Simulation summary

- tetragonal Ba₁₁Sr₄PdO₁₆ in I4/mmm, (001) face: r2SCAN surface energy 0.42 J/m2
- 4H-BaRuO₃ in P6₃/mmc, (101̄1) face: r2SCAN surface energy 1.11 J/m2
- tetragonal BaRh₂Sn₂ in I4/mmm, (116) face: PBEsol surface energy 1.01 J/m2
- cubic Sc₃AgN in Pm3̄m, (110) face: r2SCAN surface energy 1.63 J/m2
- tetragonal Mn₉Ga₇ in P4mm, (201) face: r2SCAN surface energy 1.43 J/m2
- tetragonal Sc₁₆MgAl₄₇ in I4/mmm, (001) face: r2SCAN surface energy 1.46 J/m2
- KSO2Br in Pmmn, (001) surface: r2SCAN+rVV10 surface energy 0.17 J/m2
- MgIr2 in P63/mmc, (11-22) surface: r2SCAN surface energy 2.04 J/m2
- tetragonal ZrNi₂B₂ in I4/mmm, (114) face, NM calculation: r2SCAN surface energy 2.65 J/m2
- Cu3TeS3Cl in R3m, (01-12) surface: r2SCAN (remark: may be polar) surface energy 0.29 J/m2
- trigonal Hf₃OsCu₂ in P3̄m1, (101̄0) face: PBEsol surface energy 2.04 J/m2
- Cu2ZnSnTeSe3 in P1, (110) surface: r2SCAN+rVV10 (remark: may be polar) surface energy 0.53 J/m2
- monoclinic ordered CdTe₀.₅S₀.₅ in Cm, (301̄) face: r2SCAN+rVV10 surface energy 0.46 J/m2
- Ba3CdO in I4/mcm, (100) surface: r2SCAN+rVV10 surface energy 0.54 J/m2
- RbTlS4 in P1, (1-10) surface: r2SCAN+rVV10 (remark: perhaps lowered by a distortion) surface energy 0.26 J/m2
- orthorhombic ScNiZn in Cmcm, (011) face, NM calculation: r2SCAN surface energy 1.55 J/m2